Simulation summary

Q: What does the study of a defect in DD-RSH-CAM (in r²SCAN's lattice) give for B on C's site in 6H-SiC (P63mc)?
A: The DD-RSH-CAM donor transition level below the conduction band minimum is 2.74 eV, the defect acceptor level above the VBM (DD-RSH-CAM) is 1.14 eV and the distance of the deepest charge transition level from the closer band edge, calculated with DD-RSH-CAM is 1.14 eV.

Task: estimate the the study of a defect in DD-RSH-CAM (on r²SCAN's structures) result for the Ta_Y defect in rhombohedral BiY₃O₆ (R3̄).
Answer: DD-RSH-CAM donor transition level below the conduction band minimum 1.74 eV, defect acceptor level above the VBM (DD-RSH-CAM) 2.93 eV and distance of the deepest charge transition level from the closer band edge, calculated with DD-RSH-CAM 1.74 eV

Q: What does the study of a defect in DD-RSH-CAM (with r²SCAN+rVV10's lattice and size correction) give for the Cuᵢ defect in α-arsenic selenide?
A: The DD-RSH-CAM donor transition level below the conduction band minimum is 0.36 eV, the defect acceptor level above the VBM (DD-RSH-CAM) is 1.89 eV and the distance of the deepest charge transition level from the closer band edge, calculated with DD-RSH-CAM is 0.36 eV.

Task: estimate the the study of a defect in DD-RSH-CAM (with r²SCAN+rVV10's lattice and size correction) result for the P_Te defect in tetragonal ordered Mg₀.₅Cd₀.₅Te (P4̄m2).
Answer: DD-RSH-CAM donor transition level below the conduction band minimum 2.24 eV, defect acceptor level above the VBM (DD-RSH-CAM) 0.66 eV and distance of the deepest charge transition level from the closer band edge, calculated with DD-RSH-CAM 0.66 eV

Q: What does the study of a defect in DD-RSH-CAM (with r²SCAN+rVV10's lattice and size correction) give for the Geᵢ defect in trigonal InSiTe₃ (P3̄1m)?
A: The DD-RSH-CAM donor transition level below the conduction band minimum is 0.22 eV and the distance of the deepest charge transition level from the closer band edge, calculated with DD-RSH-CAM is 0.31 eV.

Task: estimate the the study of a defect in DD-RSH-CAM (with r²SCAN+rVV10's lattice and size correction) result for the Cdᵢ defect in monoclinic GaIn₂BiS₆ (P2₁/m).
Answer: DD-RSH-CAM donor transition level below the conduction band minimum 0.64 eV and distance of the deepest charge transition level from the closer band edge, calculated with DD-RSH-CAM 0.64 eV

Q: What does the study of a defect in DD-RSH-CAM (with r²SCAN+rVV10's lattice and size correction) give for the Pᵢ defect in orthorhombic ordered Hg₀.₂₅Zn₀.₇₅Te (Pmn2₁)?
A: The DD-RSH-CAM donor transition level below the conduction band minimum is 1.20 eV, the defect acceptor level above the VBM (DD-RSH-CAM) is 0.91 eV and the distance of the deepest charge transition level from the closer band edge, calculated with DD-RSH-CAM is 0.91 eV.

Q: What does the study of a defect in DD-RSH-CAM (with r²SCAN+rVV10's lattice and size correction) give for the Fᵢ defect in monoclinic Zn₂HgTe₃ (Cc)?
A: The DD-RSH-CAM donor transition level below the conduction band minimum is 1.61 eV, the defect acceptor level above the VBM (DD-RSH-CAM) is 0.20 eV and the distance of the deepest charge transition level from the closer band edge, calculated with DD-RSH-CAM is 0.20 eV.

Q: What does the study of a defect in DD-RSH-CAM (with r²SCAN's lattice and size correction) give for the Coᵢ defect in tetragonal Al₂SiTe (I4̄2d)?
A: The DD-RSH-CAM donor transition level below the conduction band minimum is 0.03 eV and the distance of the deepest charge transition level from the closer band edge, calculated with DD-RSH-CAM is 0.69 eV.